Task: estimate the GAM result for Ba6MoO18W3 (No. 146) (remark: doubtful: it includes the strain energy of another functional's geometry).
Answer: energy of mixing from Ba3W2O9 and Ba3Mo2O9 in the R-3c structure -0.794 meV/atom